We ran r²SCAN+rVV10 on a surface Al atom (bonded to 6 Ni and 3 Al, and to F and S of the adsorbate; 0.1 Å above the adsorbate-free surface's top heavy atom) beside reacted SF4 (split into S (on Al and Ni), 2 × F (on Al and Ni) and 2 × F (on Al)) on bare NiAl(110) (coverage 1.08 per nm²) (remark: other products may be lower) and found that its shortest bond length Al-Ni is 2.47 Å, its longest bond length Al-Ni is 2.67 Å, its shortest bond length Al-Al is 2.86 Å, its longest bond length Al-Al is 2.98 Å, its bond length Al-F (to the adsorbate) is 1.73 Å and its bond length Al-S (to the adsorbate) is 2.42 Å.